Computed values

r2SCAN run on orthorhombic HoPS [Pnma] (remark: 4f levels left out) finished: energy above the hull (EAH) = 0.0 meV/atom, density = 6.45 g/cm3
r2SCAN run on monoclinic Al2Mg2CaN4 [Cm], at 600 kelvin finished: phonon thermal conductivity in the a direction inside one 100 nm grain = 3.8 W/m-K, phonon thermal conductivity in the b direction inside one 100 nm grain = 7.0 W/m-K, single-grain lattice thermal conductivity κl (c axis, 100 nm grain) = 3.9 W/m-K
r2SCAN run on Ba2PN3 [P-1], at 300 K finished: κph ∥ a = 1.5 W/m-K, b-axis lattice thermal conductivity = 1.9 W/m-K, κL along c = 1.8 W/m-K
r2SCAN run on MoO3 [Pc] finished: powder SHG coefficient = 10.3 pm/V, maximum SHG coefficient d for parallel pump and harmonic polarizations = 12.8 pm/V, Miller's delta = 0.111 pm/V
r2SCAN run on normal spinel magnesium aluminate finished: αV/3 at room temperature = 5.7 10⁻⁶/K, linear thermal expansivity α averaged over the range 300–1000 K = 7.8 10⁻⁶/K, coefficient of thermal expansion at room temperature in the full quasiharmonic approximation = 5.8 10⁻⁶/K, average Gruneisen parameter at room temperature = 1.15, isochoric temperature derivative of pressure at room temperature = 3.3 MPa/K, volumetric expansion from zero-point vibrations relative to the static lattice = 0.95 % of volume [measured: linear thermal expansion coefficient 8.8 10⁻⁶/K (spinel, ceramic, 293 to 1273 K), Grüneisen parameter 1.4 (thermodynamic gamma)]
r2SCAN with spin–orbit coupling run on orthorhombic barium magnesium fluoride [Cmc21], p-type conduction (remark: The holes are so heavy that they may hop rather than move in bands, which the calculation assumes) finished: maximum power factor divided by relaxation time at room temperature = 14 ×10¹⁰ W/(m K² s), maximum power factor divided by relaxation time at 600 K = 15 ×10¹⁰ W/(m K² s), maximum power factor divided by relaxation time at 900 K = 15 ×10¹⁰ W/(m K² s)
r2SCAN+rVV10 and HSE06 run on MnC6N2H4Br2 [P21] finished: piezoelectric stress coefficient e33 maximized over crystal orientation = 0.08 C/m2, max. coupling kt² = 0.4 %, max. e31,f (clamped film) = 0.10 C/m2, (e31,f²/ε)_max = 0.19 GPa
HSE06 with spin–orbit coupling run on tetragonal ZnCdHg2S4 [I-42m], conduction electrons finished: S at carrier concentration 1e+18 cm⁻³ and T = 900 K = -384 μV/K, S at carrier concentration 1e+19 cm⁻³ and T = 900 K = -198 μV/K, S at carrier concentration 1e+20 cm⁻³ and T = 900 K = -70 μV/K
r2SCAN and HSE06 run on Ca2Cu3O5 [Immm] (remark: has imaginary modes) finished: electronic contribution to the dielectric constant = 4.99, refraction index = 2.23, optical anisotropy Δn = 0.370, normal-incidence reflectivity from ε∞ = 0.146, αel = 15.3 Å³ per formula unit, highest polar LO phonon frequency = 709 cm^-1
r2SCAN with spin–orbit coupling run on rhombohedral B4C [R-3m], holes finished: S at carrier concentration 1e+18 cm⁻³ and T = 600 K = 724 μV/K, S at carrier concentration 1e+19 cm⁻³ and T = 600 K = 526 μV/K, S at carrier concentration 1e+20 cm⁻³ and T = 600 K = 327 μV/K, S at carrier concentration 1e+21 cm⁻³ and T = 600 K = 134 μV/K
r2SCAN run on orthorhombic MgCu2SiS4 [Pmn21] (remark: signs depend on the cell's orientation) finished: piezoelectric constant d15 = -3.7 pC/N, piezoelectric constant d24 = -4.6 pC/N, piezoelectric constant d31 = -2.4 pC/N, piezoelectric constant d32 = -1.7 pC/N, piezoelectric constant d33 = 4.0 pC/N
r2SCAN with spin–orbit coupling run on cubic BiRbCs2F6 [Fm-3m], p-type conduction finished: S at carrier concentration 1e+18 cm⁻³ and T = 300 K = 687 μV/K, S at carrier concentration 1e+19 cm⁻³ and T = 300 K = 489 μV/K, S at carrier concentration 1e+20 cm⁻³ and T = 300 K = 294 μV/K, S at carrier concentration 1e+21 cm⁻³ and T = 300 K = 117 μV/K
r2SCAN with spin–orbit coupling run on AgCuZnSnSe4 [I-4], electrons (remark: The undoped crystal's own electrons and holes change the coefficient by 10 μV/K or more up to 10¹⁸ per cm³ at 600 K and up to 10¹⁹ at 900 K, and the second set's often at heavier doping and lower temperature too. Those values hang on the gap, and on giving electrons and holes the same relaxation time. r2SCAN usually makes a gap too narrow. HSE06 gives these bands a gap of 0.75 eV) finished: S at carrier concentration 1e+18 cm⁻³ and T = 900 K = -94 μV/K, S at carrier concentration 1e+19 cm⁻³ and T = 900 K = -129 μV/K, S at carrier concentration 1e+20 cm⁻³ and T = 900 K = -137 μV/K
r2SCAN with spin–orbit coupling run on Sr3SbN [P63/mmc], holes finished: S at carrier concentration 1e+18 cm⁻³ and T = 600 K = 447 μV/K, S at carrier concentration 1e+19 cm⁻³ and T = 600 K = 257 μV/K, S at carrier concentration 1e+20 cm⁻³ and T = 600 K = 111 μV/K, S at carrier concentration 1e+21 cm⁻³ and T = 600 K = 58 μV/K
r2SCAN run on MgTiMoO6 [P42nm] finished: refractive index n⊥ for polarisation normal to c = 2.543, index of refraction for c-polarized light = 2.617
HSE06 run on clinopyroxene zinc metasilicate finished: electronic contribution to the dielectric constant = 2.93, refraction index = 1.71, optical anisotropy Δn = 0.045, normal-incidence reflectivity from ε∞ = 0.069, αel = 5.18 Å³ per formula unit [measured: ZnSiO3 (amorphous): refractive index 1.65 (at 589 nm)]